| Crystal | Space group | Functional | V/N [Å3/atom] |
|---|---|---|---|
| Fe6Ga2Al | C2/m, monoclinic | r2SCAN | 13 |
| NbPd7 | I4/mmm, tetragonal | r2SCAN | 15 |
| Nb4VRu5 | P4/mmm, tetragonal | r2SCAN | 15 |
| KBiCu2S3 | P-1, triclinic | r2SCAN | 22 |
| Cu3Ti(PO4)4 | Pm, monoclinic | r2SCAN | 12 |
| BaAu2O2 | I41/amd, tetragonal | r2SCAN | 19 |
| Ba2Ca2BiSbO | I4mm, tetragonal | r2SCAN+rVV10 | 30 |
| Sr2Pt4Bi3Sb | P-4m2, tetragonal | r2SCAN+rVV10 | 25 |
| Ca4Ni2RhC5 | C2/m, monoclinic | r2SCAN | 16 |
| Ca2Pd3AuSi4 | P-4m2, tetragonal | r2SCAN | 18 |
| La4AuIn3 | P4/mmm, tetragonal | r2SCAN | 30 |
| Tl3UCl7 | P1, triclinic | r2SCAN+U | 32 |